formula & symmetry & system & method & remark & result & experiment \\
\hline
rhombohedral Sr4Se3S & R-3m & missing Se atom, direct coordinates 0 0 0.25, Wyckoff symbol 6c & HSE06 & further charges may be stable & charge-state transition level (+1/+2) referenced to the VBM 1.50 eV; charge-state transition level (+1/+2) under the CBM 1.59 eV; charge-state transition level (0/+1) referenced to the VBM 2.58 eV; charge-state transition level (0/+1) under the CBM 0.52 eV & - \\
cubic MgTiIrAl & F-43m & B-for-Al substitution & r2SCAN with HSE06 band edges & - & ZPL (h⁺ capture at q = -1) 1.11 eV; Franck–Condon shift for hole capture at charge -1 0.33 eV; mean energy of the phonons coupled to hole capture by a centre of charge -1 19 meV; lower limit of the Huang-Rhys parameter for hole capture at q = -1 17.8; classical nonradiative hole-trapping barrier (defect charge -1 before capture) 0.46 eV; photoluminescence peak energy for radiative recombination of a valence-band hole with the defect in charge state -1 0.78 eV & - \\
triclinic Na2ZrGe2O7(1-10) surface & P-1 & terminated by O over O & r2SCAN & - & E_surf 0.7 J m⁻² & - \\
monoclinic Zn3TeS2 & Cc & Te-on-Zn antisite, site at 0.04 0.4 0.03, multiplicity 4, Wyckoff letter a & r2SCAN with HSE06 band edges & - & charge-state transition level (−2/−1) referenced to the VBM 1.92 eV; charge-state transition level (−2/−1) under the CBM 0.66 eV & - \\
monoclinic BiSe2 (bismuth diselenide) & C2/m & As-for-Se substitution, most favourable growth environment for this defect, position 4i, (x, y, z) = (0.39, 0, 0.93) & r2SCAN+rVV10 with HSE06 band edges & - & E_form (E_F at midgap) 1.13 eV & - \\
triclinic C10H6N2O4 & P-1 & missing N atom, lattice site 2i, frac. coords [0.42, 0.03, 0.19] & DD-RSH-CAM & - & charge-state transition level (0/+1) referenced to the VBM 0.55 eV; charge-state transition level (0/+1) under the CBM 3.52 eV; charge-state transition level (−1/0) referenced to the VBM 3.29 eV; charge-state transition level (−1/0) under the CBM 0.77 eV & - \\
ordered ferroelectric HZO & - & Co_i migration, net charge 0, unpaired electrons: 1 & r2SCAN & - & migration energy (E_m) parallel to [1 0 0] 1.64 eV; E_m in the (0 1 0) plane (upper bound) 1.99 eV; upper bound on the 3D migration barrier 2.99 eV & - \\
β-silicon carbide(110) surface & - & terminated by SiC over SiC, from the bulk band edges & HSE06 & - & IP 6.6 eV & SiC (cubic, F-43m): ionisation energy = 7 eV (photoemission threshold) \\
monoclinic Cu2HgSnSeS3 & Cm & N-for-Se substitution & r2SCAN with HSE06 band edges & - & charge-state transition level (−1/0) referenced to the VBM 0.05 eV; charge-state transition level (−1/0) under the CBM 0.57 eV & - \\
monoclinic ZrO2 & P21/c & Nb on Zr's site next to Si on Zr's site & r2SCAN & some electrons of Nb_Zr–Si_Zr(-2) may be the host's own & binding energy E_b (Nb_Zr^-1 + Si_Zr^-1 ⇌ (Nb_Zr–Si_Zr)^-2, positive if bound) 0.01 eV & - \\
AgVP2O7 & P21/c & (001) surface, ending in 2 O over P2O, 2 O and O & r2SCAN+U & - & local magnetic moment of the topmost V atoms 1.49 μ_B & - \\
ZnGa3ON3 & P1 & Zn vacancy, site 1a at 0.16 0.82 0.25 & r2SCAN with HSE06 band edges & - & no. of unpaired electrons for defect charge -1 1; no. of unpaired electrons for defect charge -2 0.00 & - \\
stannite copper magnesium tin sulfide & - & vanadium-for-Sn substitution, optimal growth conditions for forming the defect & r2SCAN with HSE06 band edges & - & E_form (E_F at midgap) 1.00 eV & - \\
orthorhombic perovskite ytterbium chromite(001) surface & - & terminated by 2 O over O & r2SCAN & - & local magnetic moment of the topmost Yb atoms 0.76 μ_B; local magnetic moment of the topmost Cr atoms 2.01 μ_B & - \\
rutile GeO2 & P42/mnm & O migration by the interstitial mechanism, path: the easiest that leads in all three directions & r2SCAN on a learned potential's paths & - & E_m (3D) 0.32 eV & - \\
tetragonal CdSiP2 (cadmium silicon phosphide) & I-42d & As-for-Si substitution & r2SCAN with HSE06 band edges & - & ZPL (h⁺ capture at q = 0) 1.46 eV; Franck–Condon shift for hole capture at charge 0 0.20 eV; mean energy of the phonons coupled to hole capture by a centre of charge 0 39 meV; lower limit of the Huang-Rhys parameter for hole capture at q = 0 5.2; classical nonradiative hole-trapping barrier (defect charge 0 before capture) 1.92 eV; photoluminescence peak energy for radiative recombination of a valence-band hole with the defect in charge state 0 1.25 eV & - \\
diamond cubic silicon & Fd-3m & In-vacancy complex & r2SCAN & - & energy of the lowest-lying structure found with net charge -1 and pair distance 3.85 Å, referenced to the closest pair 1.23 eV; energy of the lowest-lying structure found with net charge -1 and pair distance 4.52 Å, referenced to the closest pair 1.97 eV; energy of the lowest-lying structure found with net charge -1 and pair distance 5.45 Å, referenced to the closest pair 1.98 eV & - \\
trigonal BaSr2MgSi2O8(0001) surface & P-3m1 & terminated by a half-occupied layer of BaO2 over Si & r2SCAN & - & energy of occupied surface states above the valence band maximum 0.24 eV; lowest empty surface level below the bottom of the conduction band 1.05 eV; mean of the two principal surface stresses (tension positive) 1.0 N/m & - \\
tetragonal Ba3SiO5 (tribarium silicate) & I4/mcm & H interstitial & DD-RSH-CAM & - & charge-state transition level (−1/+1) referenced to the VBM 4.70 eV; charge-state transition level (−1/+1) under the CBM 1.82 eV & - \\
triclinic PtSi3P2(20-3) surface & P1 & terminated by PtSi2P over SiP, from the bulk band edges & HSE06 & - & IP 5.3 eV & - \\
trigonal SrSbAsO6(10-10) surface & P312 & terminated by 2 O over As, from the bulk band edges & HSE06 & - & electron affinity (EA) 4.7 eV & - \\
hexagonal Hf9Mo4Si(0001) surface & P63/mmc & terminated by a half-occupied layer of Mo over 3 Hf & r2SCAN & - & outward relaxation of surface Mo atoms relative to the slab center -0.26 Å & - \\
hexagonal lanthana & - & diffusion of the Ti_La-v_La complex, doubly negative & HSE06 & - & E_m in the (0 0 1) plane 1.92 eV & - \\
fluorite calcium fluoride & - & Y-for-Ca substitution complexed with a missing Ca atom & HSE06 & shallow levels aren't counted & minimum stable defect charge q -1 e & - \\